First-principles data

GW (G0W0 from PBEsol) gives Ti2Pt2SiGe (P-4m2, no. 115) (-2.4% axial strain in the [100] direction) a calculated band gap of 1.1 eV.